Calculated properties

Crystal & Case & Method & Remark & Result \\
\hline
an O vacancy in amorphous In-Ta oxide (In:Ta = 5:1) & mean over 3 sites with 3 In + 1 Ta around the O site & hybrid DFT (HSE06) & a learned potential made the glass; not checked against measurements & lowest single-hop barrier (charge +2, the vacancy moves) 0.47 eV \\
interstitial oxygen in amorphous indium gallium oxide (In:Ga = 1:1) & averaged over sites & HISS & a learned potential made the glass; not checked against measurements; it may sooner change its charge at most sites; a lower hop is often missed & lowest single-hop barrier (charge 0, the O-O bond passes to another pair of O) 1.52 eV \\
F_O defect in a-In-Ga-Zn-O with a cation ratio of In:Ga:Zn = 3:1:1 & averaged over sites & HISS & a learned potential made the glass; not checked against measurements; a lower hop is often missed; one hop doesn't show how mobile it is & lowest single-hop barrier (charge +1, F moves to another place) 1.52 eV \\
interstitial Cl in amorphous In-Ga-Zn oxide (In:Ga:Zn = 1:1:2) & mean over sites & HISS & a learned potential made the glass; not checked against measurements; a lower hop is often missed; one hop doesn't show how mobile it is & lowest single-hop barrier (charge -1, Cl moves to another place) 1.60 eV \\
interstitial H in amorphous In-Sn-Zn oxide (In:Sn:Zn = 1:1:1) & mean over sites & HSE06 (relaxed in HSE06) & a learned potential made the glass; not checked against measurements; only 5 of 18 sites gave a value; a larger cell would probably lower r2SCAN's barrier at some sites & lowest single-hop barrier (charge -1, from H on metal to a hydroxyl) 0.62 eV \\
an O vacancy in amorphous In-Sn oxide (In:Sn = 9:1) & mean over 8 sites with 4 In around the O site & hybrid DFT (HSE06) & a learned potential made the glass; not checked against measurements & lowest single-hop barrier (charge +2, the vacancy moves) 0.45 eV \\